Calculations on penetration of atomic sulfur into the silicon-terminated (110) surface of Mo3Si (1.5 S atoms/nm², from the lowest-energy site within 2.15 Å below the surface to the lowest-energy site at a depth of 2.15–4.3 Å) with BEEF-vdW + harmonic transition-state theory on rescaled rev-vdW-DF2 geometries and vibrations (remark: not checked against measurements; a host atom moved far off its site; metastable, as a structure with a displaced host atom lies lower) yield a log10 of the rate constant in s⁻¹ (200 °C) of -14.6, a log10 of the rate constant in s⁻¹ (300 °C) of -9.9 and a log10 of the rate constant in s⁻¹ (400 °C) of -6.6.
Calculations on 2H-MoS2 (P63/mmc) with O on 6.25% of the S sites (2.3×10²¹ cm⁻³) (bulk layered crystal, periodic array of neutral dopants, at the undoped r2SCAN+rVV10 lattice, no spin-orbit coupling) with HSE06 on r2SCAN+rVV10 geometries (remark: not checked against measurements; other states lie between the host-like edges) yield a theoretical gap between the doped cell's filled and empty bands (at the sampled k-points) of 1.116 eV.
Calculations on interstitial W inside the layer in free-standing monolayer 2H-MoS2 with HSE06 (remark: the same atoms are lower as another defect; such sites, shapes and spins missed their lab check) yield a net spin moment (charge -1) of 1 μB, a distance from the W atom to its nearest neighbour, Mo (charge -1) of 2.26 Å and a Bader charge of the W atom (charge -1) of 1.08 e.
With RPBE, we obtain for BeSe (space group F-43m) (in tension along [110], other stresses relaxed) a true tensile stress (at 30% tensile strain) of 13.7 GPa.
Calculations on an O atom (bonded to 4 Zn at 1.88 to 2.06 Å) in amorphous Ga-Zn oxide (Ga:Zn = 1:2) (defect-free, quenched sample 5) with r2SCAN (remark: such values missed their lab check; a learned potential made the glass; the sign means little, as η is near 1) yield a quadrupole coupling C_Q of ¹⁷O of -1.00 MHz and a field-gradient asymmetry η of 0.91.
With LDA on r2SCAN+rVV10 geometries, we obtain for the TaN/o-ZrO2/TaN stack in short circuit ((001)-oriented Pca2_1 film, Ta-terminated (111) electrodes) (tFE = 8 cation layers, B1-TaN strained to the FE lattice, abrupt monodomain model, P vs. cubic fluorite) (remark: the same calculation in r2SCAN+rVV10 missed its lab check; an electrode reconstructed; includes any change in the interface's bonding) a change in the electron barrier on polarization switching (pointing away from the electrode minus toward it) of -0.69 eV.
Calculations on O at an interstitial site in amorphous In-Zn oxide (In:Zn = 5:1 at. ratio) (site where it relaxes to a peroxide ion at charge 0, O bonded to Zn (2.02 Å), Zn (2.04 Å), In (2.26 Å) and its partner O to In (2.14 Å), In (2.15 Å)) with HSE06 (remark: a learned potential made the glass; not checked against measurements, and a related check on crystals missed; the RPA puts such levels lower in energy; one site in one model; includes a lasting rearrangement of the glass) yield a transition level below conduction band (0/-2) of 0.52 eV.
Calculations on an ordered monolayer of the thiol C11H22S (R-SH → RS* + H*, R = undec-10-enyl, H* on a surface anion) on bare (001)-oriented monoclinic HfO2 surface (molecules packed at 3.79 per nm², 1 to a cell) with rev-vdW-DF2 (remark: this kind of calculation missed its lab check; such tilts were far too large) yield a tilt of the tails from the surface normal of 48 degrees.
Calculations on F trapped at a vacancy of Si in VSi2 (space group P6222) (F next to 2 V and 4 Si) with r2SCAN yield a vibrational energy ħω of F in the fixed host (lowest of three modes) of 30 meV, a vibrational energy ħω of F in the fixed host (middle of three modes) of 36 meV and a vibrational energy ħω of F in the fixed host (highest of three modes) of 39 meV.
Calculations on Sc at the Si position (Sc_Si) in 4H-SiC (4H polytype, charge 0, spin 1/2, on the quasi-cubic site of Si, about Cs symmetry, nucleus: Sc with 4 C at 2.10 to 2.16 Å, part of the defect, 2.16 Å from the atom with the most spin) with PBEsol on HSE06 geometries (remark: transition-metal guests' couplings missed their lab check) yield an isotropic ⁴⁵Sc hyperfine coupling a of -13.6 MHz and an axial ⁴⁵Sc hyperfine coupling b (A∥ = a + 2b) of 22.4 MHz.
With PBEsol ΔSCF on r2SCAN geometries, we obtain for Ta at the Zr position next to Y at the Zr position (Ta_Zr–Y_Zr) in baddeleyite (ZrO2) (charge 0, atom: O with 1 Ta at 1.91 Å, 1 Zr at 2.19 Å and 1 Y at 2.23 Å, 1.9 Å from the defect) (remark: such values missed their lab check) a core-level O 1s binding-energy shift (relative to the same site in the perfect crystal) of 0.11 eV and a core-level O 1s binding-energy shift (relative to the mean over O's sites in the perfect crystal) of -0.11 eV.
With r2SCAN+rVV10//rev-vdW-DF2, we obtain for adsorbed HF on the mixed Ru/Si-terminated (110) surface of CsCl-type RuSi with a precoverage of 12.3 F atoms per nm² (0.97 nm² of surface per periodic cell) (remark: the same calculation in rev-vdW-DF2 missed its lab check on clean surfaces; the surface itself rearranges; the layer rearranges into a lower form than its reference; the layer has a lower arrangement that the search missed; may include a further rebuilding of the surface) an adsorption energy (negative if bound) of -0.43 eV and a change in adsorption energy from the clean surface (positive if weaker) of -0.23 eV.
Calculations on Si dangling bond back-bonded to two Si and one O near the HfSiO4/Si(001) interface (0.6 Å into the Si from interface 2, the lower (001) face of Si against HfSiO4, total charge 0, reaction: Si-F + H2O → Si-OH + HF) with r2SCAN+rVV10 (remark: one path at one site in one model; not checked against measurements) yield an energy of the initial state relative to the neutral passivated site alone and H2O in the gas of -0.99 eV, an energy of the transition state relative to the neutral passivated site alone and H2O in the gas of 0.96 eV and an energy of the final state relative to the neutral passivated site alone and H2O in the gas of -0.06 eV.
With transition-state theory with Eckart tunneling on PBE0-D3(BJ)//ωB97X-D3(BJ), we obtain for the gas-phase reaction (EtCp)Rh(CO)₂ + CH3OH → Rh(CH3O)(CO)2 + EtCpH (EtCpH: 1-ethylcyclopentadiene) (remark: the same calculation in ωB97M-V missed its lab check on rates) a log10 of the rate constant in cm³ molecule⁻¹ s⁻¹ (100 °C, high-pressure limit) of -32.7, a log10 of the rate constant in cm³ molecule⁻¹ s⁻¹ (200 °C, high-pressure limit) of -27.4, a log10 of the rate constant in cm³ molecule⁻¹ s⁻¹ (300 °C, high-pressure limit) of -24.1 and a log10 of the rate constant in cm³ molecule⁻¹ s⁻¹ (400 °C, high-pressure limit) of -22.2.
With r2SCAN+rVV10, we obtain for one Ta atom on free-standing pristine monolayer 1H-MoS2, at 6% biaxial tension (remark: not checked against measurements; the top is a crossing of two electronic states) a barrier to pass through the sheet from its deepest site of 1.74 eV.
Calculations on a Zn atom (bonded to 4 O; 3.86 Å from the defect) at an O vacancy holding one H (charge -1; as H on metal; the missing O was bonded to 4 Zn; nearest metals Zn at 1.9 Å, Zn at 1.9 Å, Zn at 2.0 Å, Zn at 2.5 Å and In at 3.0 Å) in amorphous In-Zn mixed oxide with a molar In-to-Zn ratio of 1:5 with HSE06 on r2SCAN geometries (remark: such values missed their lab check; a learned potential made the glass; it may ionize in a larger cell; metals trap two of the electrons, and in HSE06 such forms are almost never as stable as charge +1) yield a quadrupole coupling C_Q of ⁶⁷Zn of 35.1 MHz.